Calculated properties

dissociation of adsorbed SiCl₂ to adsorbed SiCl and Cl on Sc/Si-terminated ScSi(010) (unit cell with c < a < b)
functional: optB88-vdW//rev-vdW-DF2
remark: the same calculation in rev-vdW-DF2 missed its lab check; the saddle is mainly another motion than the bond's breaking
energy barrier for the surface reaction from the adsorbed initial state: 0.01 eV
ETS relative to the gas-phase reactant: -3.28 eV

the gas-phase ligand exchange Pt(CH3)3Cp + GeH4 → PtH(CH3)2Cp + GeH3CH3
functional: ωB97M-V//ωB97X-D3(BJ)
remark: not checked against measurements
enthalpy change from reactants to products at 298 K: -42.5 kJ mol⁻¹
ΔrG(100 °C, 1 bar): -48.9 kJ mol⁻¹
ΔrG(200 °C, 1 bar): -51.0 kJ mol⁻¹
ΔrG(300 °C, 1 bar): -53.2 kJ mol⁻¹
ΔrG(400 °C, 1 bar): -55.4 kJ mol⁻¹

adsorbate-free Ni(111), Zn atom (in C2H5Zn; bonded to C, and to 3 Ni of the surface) of the adsorbed product of the step ZnEt2 → ZnEt* + Et*, coverage 1.20 per nm²
functional: RPBE ΔSCF on r2SCAN+rVV10 geometries
remark: not checked against measurements; the product may have lower forms
work-function-corrected Zn 2p3/2 core-level shift relative to Zn bonded to 2 C in gaseous ZnEt2 (adsorbate-free surface Φ added): -2.39 eV

gaseous AlMe2(hmds), name: (bis(trimethylsilyl)amido)dimethylaluminium
functional: ωB97X-D3(BJ)
Hirshfeld charge on Al: 0.55 e
q_Hirshfeld per Me ligand: -0.19 e
Hirshfeld charge of the N(SiMe₃)₂ ligand: -0.17 e

monoclinic HfO₂ [P2₁/c, #14], Cu–Y complex (Cuᵢ–Y_Hf), charge +2
functional: r²SCAN
mean QTAIM charge q(O) of 2 atoms 1.4 Å from the centre of the defect: -1.17 e
net Bader charge of one oxygen atom located 2.3 Å from the centre of the defect: -1.36 e
net Bader charge of one oxygen atom located 2.6 Å from the centre of the defect: -1.31 e
net Bader charge of one hafnium atom located 2.8 Å from the centre of the defect: 2.61 e
net Bader charge of one oxygen atom located 2.8 Å from the centre of the defect: -1.37 e
net Bader charge of one oxygen atom located 3.0 Å from the centre of the defect: -1.36 e

gas-phase reaction Hf(MeCp)2(CH3)2 + Si(OH)(CH3)(OSiH3)2 → Hf(OSi(CH3)(OSiH3)2)(MeCp)(CH3)2 + MeCpH, second reactant: a molecular model of a silanol beside a methyl; surface modeled: a low-k organosilicate; MeCpH: 1-methylcyclopentadiene
functional: ωB97X-D3(BJ)
reaction entropy change ΔS at 298 K and a pressure of 1 bar: 8.9 J/(mol K)
ΣZPE(products) − ΣZPE(reactants): -6.0 kJ mol⁻¹

gaseous Al(MeCp)Me2, name: dimethyl(methylcyclopentadienyl)aluminium
functional: G0W0@ωB97X-D3(BJ)//ωB97X-D3(BJ)
remark: not checked against measurements
ionization energy of occupied level 20, counted from the highest, degenerate levels grouped: 27.4 eV

2H-MoSe₂ (P63/mmc) substitutionally doped with tellurium to 3.2×10²⁰ cm⁻³ (1% of the selenium sites), bulk layered crystal, periodic array of neutral dopants, at the undoped r2SCAN+rVV10 lattice, no spin-orbit coupling
functional: TASK on r2SCAN+rVV10 geometries
remark: not checked against measurements
root-mean-square matrix element for electron scattering by dopants, multiplied by the cell volume, at wavevector transfer 0.76 Å⁻¹ and 0.00 eV from the band edge: 6 eV Å³

the reaction Al(N(CH3)2)2(Cp)* → Al(N(CH3)2)(Cp)* + N(CH3)2* on Al/Cu-terminated θ-CuAl2(101)
functional: RPBE//rev-vdW-DF2
remark: this method puts whole depositions too far uphill; the surface itself rearranges
reaction energy relative to isolated adsorbed species, without coadsorbate interactions: -0.50 eV

bare rutile SnO2(110), ordered monolayer of the phosphonic acid C11H25O4P (R-PO(OH)2 → RPO3H* + H*, R = 11-hydroxyundecyl, H* on a surface anion), 4.66 molecules per nm², 2 per cell
functional: rev-vdW-DF2
remark: sensitive to the slab's thickness; not every molecule is bonded to the surface; a proton has passed between the heads, so the equation gives their average form
N_gauche in the tails: 0 per cell
mean count of surface attachment bonds: 1 per molecule
average adsorbate–substrate bond length d(O–Sn): 2.08 Å

MgZn₃Se₄ [P4̄3m, #215], Pt-on-Zn substitution, an ordered alloy
functional: DD-RSH-CAM
shortest Pt–Se bond length, q = -2: 2.40 Å
Δr(Pt) from the lattice site, q = -2: 1.09 Å

Sc,W-codoped polar orthorhombic HfO₂ (Pca2₁) with 12.5% Sc and 6.25% W on the cation sites, stress-free, one quasi-random Hf26Sc4W2O64 cell, uniform polarization reversal through the tetragonal structure
functional: r²SCAN
remark: not checked against measurements; the tetragonal structure is distorted
polarization switching barrier: 50.3 meV per formula unit
energy of the switched state relative to the initial state, with the dopant sites unchanged: 0.9 meV per formula unit
c-axis spontaneous polarization, half the polarization change on switching: 48.7 μC/cm2

MgAl₂O₄ spinel, Ti at an interstitial site
functional: r2SCAN with HSE06 band edges
remark: a lower state may be missing; less sure for a partly filled d or f shell; an unsure finite-size correction; the host's gap may be too narrow
(+3/+4) transition level above the valence band: 2.67 eV
(+3/+4) transition level below the conduction band: 4.51 eV
(+2/+3) triple donor level above the valence band: 4.29 eV
(+2/+3) triple donor level below the conduction band: 2.89 eV

elementary step SiH₃N(CH₃)₂* → N(CH₃)₂* + SiH₃* over Mo/Si-terminated MoSi₂(110) (tetragonal phase)
functional: rev-vdW-DF2
remark: not checked against measurements
reaction energy relative to isolated adsorbed species, without coadsorbate interactions: 0.22 eV

SiCl₄* → SiCl₃* + Cl* on Ni/Si-terminated NiSi(111) with 0.6 iPr-dad per nm², 1.54 nm² cell, iPr-dad: 1,4-diisopropyl-1,4-diazabutadiene
functional: RPBE//rev-vdW-DF2
remark: the saddle is mainly another motion than the bond's breaking; the reactant is unbound in this method, so this means little
energy barrier for the surface reaction from the adsorbed initial state: 0.72 eV

WO₃ in non-crystalline form, reaction W-O + HF → W-F + H-O of one molecule with one W-O bond, lowest found in a search over such bonds
functional: PBE0-D3(BJ) on r2SCAN+rVV10 geometries
remark: barely checked against measurements; a learned potential made the glass; its cells are open ones, with large voids; probably about 0.2 eV too low, to judge by coupled cluster on molecules; the search is unsure in glasses with a metal; the molecule may have easier ways to react; the attacked bond doesn't fully break; a higher saddle may lie on the way
ETS (vs. free gas + empty glass): -0.31 eV

zinc blende Al0.75Sc0.25N with Ca on 8.33% of the cation sites and Zr on 8.33% of the cation sites, stress-free, one quasi-random Al28Sc12Zr4Ca4N48 cell
functional: HSE06 on r2SCAN+rVV10 geometries
remark: not checked against measurements
VBM relative to wurtzite, aligned at the anions: -0.14 eV
lowest unoccupied level relative to that of the wurtzite phase, aligned at the anions: -0.26 eV

amorphous indium gallium zinc oxide with an atomic ratio of In:Ga:Zn = 2:3:1, O atom (bonded to 3 Ga at 1.85 to 2.00 Å), defect-free, quenched sample 4
functional: r2SCAN with semicore states
remark: such values missed their lab check; a learned potential made the glass
¹⁷O NMR quadrupolar coupling parameter C_Q: 5.89 MHz

Cu diffusion along the Σ5(210)[001] STGB in fcc Ir
functional: RPBE
remark: the same calculation in r2SCAN missed its lab check
vacancy-mediated migration barrier of substitutional Cu on Ir sites along [001], as an Cu–vacancy pair: 1.33 eV
vacancy-mediated migration barrier of substitutional Cu on Ir sites along [12̄0], as an Cu–vacancy pair: 1.64 eV
energy barrier for Cu interstitial or interstitialcy migration along [001]: 1.51 eV
energy barrier for Cu interstitial or interstitialcy migration along [12̄0]: 2.09 eV

I atom adsorbed on the Al-terminated NiAl(100) surface
functional: detailed balance with unit sticking on optB88-vdW//rev-vdW-DF2
remark: the same calculation in rev-vdW-DF2 missed its lab check on binding energies
log₁₀ of the desorption rate coefficient in s⁻¹ at 200 °C: -21.3
log₁₀ of the desorption rate coefficient in s⁻¹ at 300 °C: -15.2
log₁₀ of the desorption rate coefficient in s⁻¹ at 400 °C: -10.9

amorphous gallium zinc oxide with an atomic Ga:Zn ratio of 2:1, O atom (bonded to 3 Ga; 2.76 Å from the defect) at an O vacancy holding one H (charge -1; as H on metal; the missing O was bonded to 3 Ga; nearest metals Ga at 1.5 Å, Ga at 1.7 Å, Ga at 2.1 Å, Zn at 3.6 Å and Ga at 3.6 Å)
functional: r²SCAN
remark: not checked against measurements; a learned potential made the glass; metals trap two of the electrons; without the cell's charged background, about 0.2 eV higher per unit of positive charge; with the core hole its sign may differ
initial-state O 1s binding energy relative to the average for oxygen in the defect-free film: -0.23 eV
initial-state O 1s core-level shift (CLS) from the same atom's binding energy in the pristine structure: -0.21 eV

gas-phase dissociative ionization e⁻ + SiCpMe3 → SiCpMe2 + CH3⁺ + 2 e⁻
functional: CCSD(T)//ωB97X-D3(BJ)
remark: not checked against measurements
thermodynamic energy threshold E_thr at 0 K: 13.73 eV

amorphous gallium zinc oxide with an atomic Ga:Zn ratio of 1:2, Zn atom (bonded to 4 O at 1.94 to 2.02 Å) (the higher in coupling of 2 such), defect-free, quenched sample 7
functional: LAK on r2SCAN geometries
remark: such values missed their lab check; a learned potential made the glass
C_Q(⁶⁷Zn): 26.1 MHz

alpha-cristobalite SiO₂ (101) surface carrying 4.9 × 10¹⁴ single silanols/cm², band of the bend of OH bonded to Si (the higher in wavenumber of 2 such; one mode per cell) at the reacting site before the step O-Ru(C5H5)* + H2O + H2O → O-Ru(OH)* + CpH + H2O (earlier: RuCp2 binds at O-H and loses Cp as CpH), 1.6 nm² cell
functional: r2SCAN+rVV10
remark: such values missed their lab check in r2SCAN+rVV10
harmonic vibrational wavenumber ν̃: 1047 cm⁻¹

silicon (100)-(2×1) surface with one NH₂ group and one hydrogen atom per dimer and the groups lined up on one side of the row, band of the symmetric C-H stretch of CH3 bonded to C (3 modes per cell) at the reacting site after the step N-H* + Hf(NEtMe)4 → N-Hf(NEtMe)3* + HNEtMe, 1.2 nm² cell
functional: r2SCAN+rVV10
remark: the product may have lower forms
harmonic band position averaged over modes with intensities as weights: 3004 cm⁻¹
0→1 transition wavenumber (Morse oscillator estimate): 2874 cm⁻¹
harmonic freq. (deuterated, H → D): 2159 cm⁻¹

GaAlSb2 [P-4m2], interstitial Fe, an ordered alloy
functional: DD-RSH-CAM
remark: a lower state may be missing; spin-orbit coupling matters here, and is left out; less sure for a partly filled d or f shell; this method missed its lab check
(+1/+2) double donor level above the valence band: 0.38 eV
(+1/+2) double donor level below the conduction band: 0.78 eV

reaction H₃PO₄ + Sn(OH)(OSnOH) → P(O)(OH)₂(OSnOH) + Sn(OH)₂ in aqueous solution, undissociated molecules at 1 mol/L in pure water, no explicit solvent
functional: DLPNO-CCSD(T)/CBS//B3LYP-D4 plus ωB97M-V/SMD solvation
remark: checked against only a few measurements
reaction Gibbs energy ΔrG at 25 °C: -42.4 kJ mol⁻¹

4H-SiC, Cl-on-C substitution, 4H polytype, hexagonal (h) C site, charge -1, no free-carrier scattering, 1e20 defects/cm³, averaged over directions
functional: HSE06 (partly with r2SCAN force constants) + T-matrix and Boltzmann transport
remark: the same calculation in r2SCAN missed its lab check on dopants that give free carriers; the defect's scattering is probably a little low; from a small supercell, whose images affect the defect strongly
reduction in lattice thermal conductivity at 300 K: 52 %
added lattice thermal resistivity Δ(1/κL) at 300 K: 2.3 m K/kW

gaseous WOF, name: fluorooxotungsten
functional: binary-encounter-Bethe (BEB) theory on G0W0 levels//ωB97X-D3(BJ)
remark: not checked against measurements
σ_ion (total, electron impact, 10 eV): 0.0646 Å²
σ_ion (total, electron impact, 12 eV): 0.460 Å²
σ_ion (total, electron impact, 15 eV): 1.28 Å²
σ_ion (total, electron impact, 20 eV): 2.95 Å²
σ_ion (total, electron impact, 30 eV): 5.20 Å²
σ_ion (total, electron impact, 50 eV): 7.12 Å²

the gas-phase protolysis ZnH(C2H5) + H2 → ZnH2 + C2H6
functional: ωB97X-D3(BJ)
Zn-H distance (new bond, first product): 1.54 Å
MBO(Zn–H) for the new bond in the first product: 0.96
q_Hirshfeld(Zn) in product 1: 0.35 e
length of the new hydrogen–carbon bond in the second reaction product: 1.10 Å
H-C Mayer BO (bond formed, product 2): 0.98

gaseous V(vinyl)4, name: tetravinylvanadium
functional: G0W0@ωB97X-D3(BJ)//ωB97X-D3(BJ)
remark: not checked against measurements
ionization energy of occupied level 13, counted from the highest, degenerate levels grouped: 18.4 eV
ionization energy of occupied level 14, counted from the highest, degenerate levels grouped: 18.6 eV
ionization energy of occupied level 15, counted from the highest, degenerate levels grouped: 23.7 eV

MgZnO₂(Pmc21):H_O 3.12%, 1.3×10²¹ cm⁻³, ordered alloy, periodic array of neutral dopants, site beside 2 Mg and 2 Zn, at the undoped r2SCAN lattice, site symmetry m, no spin-orbit coupling
functional: TASK on r2SCAN geometries
remark: the same calculation in HSE06 missed its lab check; another form is close in energy, and other methods may prefer it
m*_opt along a (rigid-band model of the undoped host at the same electron density): 0.502 m0
m_opt,b of the pristine host under rigid-band electron doping to the same carrier concentration: 0.531 m0
c-axis optical effective mass of the undoped host at the same electron density in the rigid-band approximation: 0.513 m0